Calculated properties

We ran PBE on Hf2ZrTiO8 (P-4m2, tetragonal) (at p = 1.5 GPa) and found that its change in volume is -0.905 %.
We ran rev-vdW-DF2 on WMoTe4 (P-6m2, hexagonal) (at p = 4.5 GPa) and found that its change in volume is -8.134 %.
When Ti3SnS8 (P-4m2, tetragonal) (at p = 10 GPa) is calculated with PBE, the change in volume is -10.10 %.
When Cs2AuBiBr6 (P4/mmm, tetragonal) (at p = 3 GPa) is calculated with PBEsol, the change in volume is -8.768 %.
We ran PBE on In2GaAlS6 (R3, rhombohedral) (at p = 2 GPa) and found that its change in volume is -2.503 %.
When ZnCdPbO3 (P4mm, tetragonal) (at p = 1.5 GPa) is calculated with r2SCAN+rVV10, the change in volume is -3.928 %.
We ran PBEsol on Fe2SnSi (P-6m2, hexagonal) (at p = 3 GPa) and found that its change in volume is -1.771 %.
We ran PBEsol on Sn3Si3P8 (P-6) (at 0.5 GPa) and found that its change in volume is -0.902 %.
We ran r2SCAN on AgCu2Sn (R3m, rhombohedral) (at p = 2 GPa) and found that its change in volume is -1.749 %.
We ran r2SCAN+rVV10 on Sn4ZnS5 (I4/mmm, tetragonal) (at p = 3 GPa) and found that its change in volume is -6.761 %.
When InAlO3 (P63/mmc, hexagonal) (at p = 1.5 GPa) is calculated with PBEsol, the change in volume is -0.744 %.
When Ti2CN (P4/mmm, tetragonal) (at p = 8 GPa) is calculated with PBEsol, the change in volume is -2.634 %.
When CrFeHgZn (P4mm, tetragonal) (at p = 4 GPa) is calculated with PBEsol (remark: not the ground state), the change in volume is -3.076 %.
We ran PBE+D3(BJ) on NbWMo2S8 (P-6m2) (at 1 GPa) and found that its change in volume is -1.790 %.
We ran PBEsol on Sn3SSe2 (P-3m1, trigonal) (at p = 1.5 GPa) and found that its change in volume is -2.439 %.
When PbCdS2 (P4/mmm, tetragonal) (at p = 6 GPa) is calculated with PBE, the change in volume is -8.195 %.